* AlB3PNAs2 [No. 8]: LDA (remark: doubtful: it includes the strain energy of another functional's geometry) E_mix (ref. AlB3P2As2 and AlB3N2As2, both Cmm2) 90.11 meV/atom